The reaction Ru(PhEt)(Et-chd) → Ru(PhEt)* + Et-chd* (Ru(PhEt)(Et-chd) = (1-ethyl-1,4-cyclohexadiene)(ethylbenzene)ruthenium) at a full inhibitor layer of butanethiol (bound by BuSH → C4H9S* + ½ H2; 5.7 per nm²), less one molecule per cell, on clean Ru(0001) surface (1.57 nm² supercell, gas pressure 10 Pa) was studied in transition-state theory on optB88-vdW//r²SCAN+rVV10 (remark: not checked against measurements; from a constrained structure, not a true saddle; with estimated vibrations), where its Arrhenius activation energy of the surface reaction starting from the adsorbed state at 250 °C equals 5.26 eV, its log10 of the rate constant from the adsorbed state in s⁻¹ at 250 °C equals -35.7 and its log10 of the reaction probability per surface collision at 250 °C equals -45.7.
Within transition-state theory on optB88-vdW//r²SCAN+rVV10, the reaction N-H* + TiCl4 → N-TiCl3* + HCl at a full inhibitor layer of acetic acid (bound by AcOH + NH2* → C2H3O2* + NH3; 4.3 per nm²), less one molecule per cell, on a-Si3N4 with 4.3 NH2/nm² and 4.3 NH/nm² (1.16 nm² supercell, gas pressure 10 Pa) (remark: not checked against measurements; its edge-sharing tetrahedra may be unusually reactive; one patch of a glass that a learned potential made; the slab has a lower form; with estimated vibrations) is found to have an Arrhenius activation energy of the surface reaction starting from the adsorbed state at 250 °C of 1.26 eV, a log10 of the rate constant from the adsorbed state in s⁻¹ at 250 °C of 0.9, a log10 of the reverse rate constant in s⁻¹ at 250 °C of 10.2 and a log10 of the reaction probability per surface collision at 250 °C of -2.7.
Within transition-state theory on HSE06-D3(BJ)//r²SCAN+rVV10, the reaction [C5H7O2]* + Hf(NMe2)4 → NMe2* + [C5H7O2]Hf(NMe2)3* (Hf(NMe2)4 = tetrakis(dimethylamido)hafnium) at a full inhibitor layer of acetylacetone (enol) (bound by Hacac + OH* → C5H7O2* + H2O; 3.3 per nm²) on non-crystalline HfO2 with 6.7 surface OH groups per square nanometer (1.19 nm² supercell, gas pressure 10 Pa) (remark: not checked against measurements; from a constrained structure, not a true saddle; one patch of a glass that a learned potential made; with estimated vibrations) is found to have an Arrhenius activation energy of the surface reaction starting from the adsorbed state at 250 °C of 2.23 eV, a log10 of the rate constant from the adsorbed state in s⁻¹ at 250 °C of -12.7 and a log10 of the reaction probability per surface collision at 250 °C of -25.2.
The reaction O-H* + HfCpCl3 → O-Hf(C5H5)Cl2* + HCl (HfCpCl3 = trichloro(cyclopentadienyl)hafnium) on O-terminated TiN(111) with 1 ML O on the sites of the next N layer and H on 1/3 of the O atoms (0.93 nm² supercell, gas pressure 10 Pa) was studied in transition-state theory on optB88-vdW//r²SCAN+rVV10 (remark: r2SCAN+rVV10 missed its lab check on sticking probabilities; a lower path may exist; other bonds change too), where its Arrhenius activation energy of the surface reaction starting from the adsorbed state at 250 °C equals 0.68 eV, its log10 of the rate constant from the adsorbed state in s⁻¹ at 250 °C equals 5.2, its log10 of the reverse rate constant in s⁻¹ at 250 °C equals 2.1 and its log10 of the reaction probability per surface collision at 250 °C equals -3.9.